Simulation summary

hydroxylated α-Al2O3 (0001) facet with bridge-bonded OH at a surface concentration of 15.3/nm², Al atom (in C3H9Al, which has no bond to the surface; bonded to 3 C) of the adsorbed product of the step O-SiMe3* + Al2Me6 → O-Al2Me5* + SiMe4 (earlier: SiMe3(NMe2) binds at O-H and loses NMe2 as HNMe2), coverage 0.73 per nm² | r2SCAN on r2SCAN+rVV10 geometries (remark: the product may have lower forms) | Q_Bader of Al (ground state): 2.27 e | Al Bader charge (core-hole state, incl. hole charge): 2.24 e | core-hole-induced increase in the adsorbate's Bader electron count (overestimates CT): 0.08